DFT results

MgHf4S8 in C2/m by r²SCAN => Vzz at the Mg nucleus -0.67 ×10²¹ V/m², EFG asymmetry parameter η at the Mg site 0.02, abs(CQ) for Mg 3.23 MHz, highest-frequency Mg NQR line 0.969 MHz
monoclinic C₂₂H₁₄Cl₂F₄N₆O₂Zn in No. 5 by r²SCAN+rVV10 => Vzz at the Zn nucleus -3.50 ×10²¹ V/m², EFG asymmetry parameter η at the Zn site 0.04, abs(CQ) for Zn 10.3 MHz, highest-frequency Zn NQR line 3.10 MHz, Vzz at the O nucleus -15.4 ×10²¹ V/m², EFG asymmetry parameter η at the O site 0.10
galenobismutite (Bi₂PbS₄) by r²SCAN+rVV10 => Vzz at the Pb nucleus -9.43 ×10²¹ V/m², EFG asymmetry parameter η at the Pb site 0.03
orthorhombic ScAgSbS₄ in No. 74 by r²SCAN => Vzz at the Ag nucleus 1.10 ×10²¹ V/m², EFG asymmetry parameter η at the Ag site 0.86, Vzz at the Sc nucleus 0.87 ×10²¹ V/m², EFG asymmetry parameter η at the Sc site 0.85, abs(CQ) for Sc 4.61 MHz, highest-frequency Sc NQR line 0.912 MHz